| Crystal | Space group | Case | Method | Migration barrier in all three directions [eV] |
|---|---|---|---|---|
| MgV2O4 | I41/a | Mg migration by the interstitial mechanism, charge: 2, path: the easiest that leads in all three directions | r²SCAN+U on a learned potential's paths | 0.46 |